{"formula": "bare Cu(100) surface", "case": "etch step NF3(g) → F (on 2 Cu) + NF2 (on 3 Cu) (NF3 breaking its N-F bond), 1.01 nm² cell", "xc": "transition-state theory on rev-vdW-DF2//r2SCAN+rVV10", "remark": "not checked against measurements", "base-10 logarithm of the forward rate per unoccupied site in s⁻¹, from the gas at 1 Torr, 25 °C": 1.8, "base-10 logarithm of the forward rate per unoccupied site in s⁻¹, from the gas at 1 Torr, 250 °C": 2.2, "base-10 logarithm of the forward rate per unoccupied site in s⁻¹, from the gas at 1 Torr, 600 °C": 2.6, "log10 of the rate constant (s⁻¹) from the adsorbed state at 25 °C": 11.1}
{"formula": "reaction Ni(cyclo[CCHCHCHCH])* → Ni* + cyclo[CCHCHCHCH]* on Ni-terminated δ-Ni2Si(100) (axes b < a < c)", "xc": "rev-vdW-DF2", "remark": "this method missed its lab check; the saddle has no imaginary mode on a rigid slab", "intrinsic activation energy of the surface step, from the adsorbed reactant [eV]": 0.71}